Simulation summary

Q: What does r²SCAN give for a hydroxyl's H at interstitial H (charge +1) in amorphous InGaZnO_x (In/Ga/Zn molar ratio 2/2/1) (remark: such values missed their lab check, which had only other elements; a learned potential made the glass; some sites include a lasting rearrangement of the glass)?
A: The size of the quadrupole coupling C_Q of ²H (mean over the 4 sites where its O is bonded to 3 In) is 0.218 MHz.

Q: What does r²SCAN give for an H on metal at an O vacancy holding one H (charge -1; with two electrons trapped on metals) in amorphous Ga-Zn oxide (Ga:Zn = 1:2) (remark: such values missed their lab check, which had only other elements; a learned potential made the glass; some sites may ionize in a larger cell; some sites include a lasting rearrangement of the glass; most sites are probably less stable than at charge +1)?
A: The size of the quadrupole coupling C_Q of ²H (mean over the 3 sites where it's bonded to 1 Zn) is 0.070 MHz and the size of the quadrupole coupling C_Q of ²H (mean over the 9 sites where it's bonded to 2 Zn) is 0.056 MHz.

Task: estimate the r²SCAN result for an H on metal at interstitial H (charge -1) in amorphous In-Ga-Zn oxide (In:Ga:Zn = 1:3:2) (remark: such values missed their lab check, which had only other elements; a learned potential made the glass; some sites aren't minima in HSE06; some sites include a lasting rearrangement of the glass; most sites probably have a lower form).
Answer: size of the quadrupole coupling C_Q of ²H (mean over 31 sites) 0.059 MHz, size of the quadrupole coupling C_Q of ²H (lowest of 31 sites) 0.023 MHz, size of the quadrupole coupling C_Q of ²H (highest of 31 sites) 0.102 MHz, scatter (1σ) of the size of the quadrupole coupling C_Q of ²H (over 31 sites) 0.019 MHz, size of the quadrupole coupling C_Q of ²H (mean over the 5 sites where it's bonded to 1 Ga) 0.074 MHz and size of the quadrupole coupling C_Q of ²H (mean over the 6 sites where it's bonded to 1 Ga and 1 Zn) 0.067 MHz

Task: estimate the HSE06 on r2SCAN geometries result for a hydroxyl's H at interstitial H (charge +1) in amorphous InGaZnO_x (In/Ga/Zn molar ratio 4/1/1) (remark: such values missed their lab check, which had only other elements; a learned potential made the glass; some sites aren't minima in HSE06; some sites include a lasting rearrangement of the glass).
Answer: size of the quadrupole coupling C_Q of ²H (mean over 30 sites) 0.233 MHz, size of the quadrupole coupling C_Q of ²H (lowest of 30 sites) 0.138 MHz, size of the quadrupole coupling C_Q of ²H (highest of 30 sites) 0.311 MHz, scatter (1σ) of the size of the quadrupole coupling C_Q of ²H (over 30 sites) 0.047 MHz, size of the quadrupole coupling C_Q of ²H (mean over the 4 sites where its O is bonded to 2 In) 0.229 MHz and size of the quadrupole coupling C_Q of ²H (mean over the 4 sites where its O is bonded to 2 In and 1 Ga) 0.236 MHz

Task: estimate the HSE06 on r2SCAN geometries result for an H on metal at interstitial H (charge -1) in amorphous InGaZnO_x (In/Ga/Zn molar ratio 3/2/1) (remark: such values missed their lab check, which had only other elements; a learned potential made the glass; some sites aren't minima in HSE06; some sites include a lasting rearrangement of the glass; most sites probably have a lower form).
Answer: size of the quadrupole coupling C_Q of ²H (mean over 32 sites) 0.061 MHz, size of the quadrupole coupling C_Q of ²H (lowest of 32 sites) 0.038 MHz, size of the quadrupole coupling C_Q of ²H (highest of 32 sites) 0.088 MHz, scatter (1σ) of the size of the quadrupole coupling C_Q of ²H (over 32 sites) 0.014 MHz, size of the quadrupole coupling C_Q of ²H (mean over the 3 sites where it's bonded to 1 In) 0.053 MHz and size of the quadrupole coupling C_Q of ²H (mean over the 10 sites where it's bonded to 2 In) 0.058 MHz

Task: estimate the LAK on r2SCAN geometries result for an H on metal at an O vacancy holding two H (charge +2) in amorphous InGaZnO_x (In/Ga/Zn molar ratio 1/2/1) (remark: such values missed their lab check, which had only other elements; a learned potential made the glass; some sites include a lasting rearrangement of the glass).
Answer: size of the quadrupole coupling C_Q of ²H (mean over 8 sites) 0.062 MHz, size of the quadrupole coupling C_Q of ²H (lowest of 8 sites) 0.035 MHz, size of the quadrupole coupling C_Q of ²H (highest of 8 sites) 0.082 MHz and scatter (1σ) of the size of the quadrupole coupling C_Q of ²H (over 8 sites) 0.017 MHz